Task: estimate the LAK on r²SCAN geometries result for a Zn atom (bonded to 5 O at 2.00 to 2.30 Å) in amorphous InGaZnO4 (cooled at 3 K/ps) (defect-free, quenched sample 8) (remark: such values missed their lab check; a learned potential made the glass).
Answer: ⁶⁷Zn NMR quadrupolar coupling parameter C_Q -21.0 MHz